Simulation summary

ditantalum nitride (space group #162), Ru atom occupying a Ta lattice site ($\mathrm{Ru_{Ta}}$); optB86b-vdW on r2SCAN geometries (remark: not checked against measurements); solution energy of Ru relative to bulk Ru and bulk Ta 2.15 eV